First-principles data

Q: What does DFT-LDA give for the (100) tetragonal YMn2B2 surface [I4/mmm] (d_slab = 6.9 Å)?
A: The calculated E_gap is 0.00 eV.